Calculated properties

rearranged form of amorphous InGaZnO4 with OH, then modified (added HCl: 5.2 per nm²), recoil ejection of ZnCl from the surface, kick along the outward normal to the group ZnCl as a whole, which has 1 Zn-O and 2 Zn-Cl bonds to the surface and whose Zn lies 1.47 Å below the highest atom, 1.16 nm² cell at 0 K; r²SCAN (remark: a learned potential made the glass); mean partial charge from Bader analysis on the oxygen attached to it before momentum transfer: -1.29 e
initially bare 4H-SiC(11-20), after adsorbing 7.5 S per nm², 1.07 nm² cell; r2SCAN+rVV10; back bonds broken per computational cell: 0
solid Ru(C17H29)(CO)2H (C17H29 has SMILES CC(C)c1c[c-](C(C)C)c(C(C)C)c1C(C)C), molecular crystal, space group C2/c, 4 formula units per primitive cell, an ordered model of a disordered crystal; r2SCAN+rVV10//rev-vdW-DF2 (remark: the same calculation in rev-vdW-DF2 missed its lab check on differences between like compounds; melting and decomposition are ignored); log₁₀[p_vap(25 °C)/Pa]: -3.5; log₁₀[p_vap(75 °C)/Pa]: -0.5; log₁₀[p_vap(125 °C)/Pa]: 1.7; log₁₀[p_vap(175 °C)/Pa]: 3.4; sublimation temperature at 1 Torr vapor pressure: 409 K
ZnO, Au incorporated on the Zn sublattice (Au_Zn), spin magnetic moments of 1 and 0 μB in charge states 0 and -1, respectively; HSE06 (remark: such barriers missed their lab check, and real ones can be far lower); electron capture barrier Eb (classical, CCD, initial charge state q = 0): 0.00 eV; non-radiative electron-capture barrier by Marcus theory, starting from charge state 0: 0.01 eV; Marcus barrier height for hole trapping at the defect with charge -1: 0.16 eV